Calculated properties

DFT (r2SCAN) gives alpha-tungsten diphosphide a mean distance between the tungsten site and the 8 closest atoms of 2.530 angstrom.